Simulation summary

Compound, Space group, Theory, Result
tetragonal Al2HfV, #123, PBEsol, elastic constant C13 98.57 GPa; elastic constant C33 182.9 GPa; elastic constant C44 120.1 GPa; Drude plasma energy (mean over directions) 4.588 eV; Drude plasma energy (in the basal plane) 4.480 eV; Drude plasma energy (along c) 4.797 eV
trigonal MoPt2Se4Te2, #164, rVV10, elastic constant C13 34.41 GPa; elastic constant C33 55.98 GPa; elastic constant C44 22.22 GPa; largest spin moment on one atom 2.073 μB; Poisson's ratio (Hill average) 0.291
Ir2NiPt2, R-3m, PBEsol, elastic constant C13 189.3 GPa; elastic constant C33 489.7 GPa; elastic constant C44 127.3 GPa; largest spin moment on one atom 0.424 μB; Poisson's ratio (Hill average) 0.299; longitudinal speed of sound in a polycrystal 4.965 km/s
rhombohedral LiRbSbTl, #160, AM05, elastic constant C13 8.48 GPa; elastic constant C33 17.34 GPa; elastic constant C44 6.94 GPa; Poisson's ratio (Hill average) 0.262; longitudinal speed of sound in a polycrystal 2.302 km/s; transverse speed of sound in a polycrystal 1.308 km/s
hexagonal AlW, #187, PBEsol, elastic constant C13 109.5 GPa; elastic constant C33 400.2 GPa; elastic constant C44 103.5 GPa; Poisson's ratio (Hill average) 0.397
tetragonal HfIr2Sc, #139, PBEsol, elastic constant C13 170.3 GPa; elastic constant C33 292.7 GPa; elastic constant C44 84.95 GPa; Drude plasma energy (mean over directions) 5.308 eV; Drude plasma energy (in the basal plane) 3.610 eV; Drude plasma energy (along c) 7.647 eV
tetragonal AgClSeSr, #129, PBEsol, elastic constant C13 33.39 GPa; elastic constant C33 59.44 GPa; elastic constant C44 21.32 GPa
tetragonal aluminum niobate (AlNbO4), #109, PBEsol, elastic constant C13 152.3 GPa; elastic constant C33 451.9 GPa; elastic constant C44 109.5 GPa; Poisson's ratio (Hill average) 0.287; longitudinal speed of sound in a polycrystal 8.600 km/s; transverse speed of sound in a polycrystal 4.702 km/s
tetragonal CuPdZr, #107, PBEsol, elastic constant C13 117.1 GPa; elastic constant C33 291.5 GPa; elastic constant C44 58.90 GPa; Drude plasma energy (mean over directions) 4.210 eV; Drude plasma energy (in the basal plane) 4.463 eV; Drude plasma energy (along c) 3.652 eV
tetragonal Ag2AuIn, #123, optPBE-vdW, elastic constant C13 69.95 GPa; elastic constant C33 97.26 GPa; elastic constant C44 22.48 GPa; Poisson's ratio (Hill average) 0.401
tetragonal BrISb2Zn4, #82, PBEsol, elastic constant C13 26.68 GPa; elastic constant C33 51.30 GPa; elastic constant C44 16.77 GPa; Poisson's ratio (Hill average) 0.325; longitudinal speed of sound in a polycrystal 3.182 km/s; transverse speed of sound in a polycrystal 1.621 km/s
tetragonal AlAu2Mg, #123, PBEsol, elastic constant C13 105.5 GPa; elastic constant C33 129.7 GPa; elastic constant C44 51.36 GPa; Poisson's ratio (Hill average) 0.375; longitudinal speed of sound in a polycrystal 3.745 km/s; transverse speed of sound in a polycrystal 1.674 km/s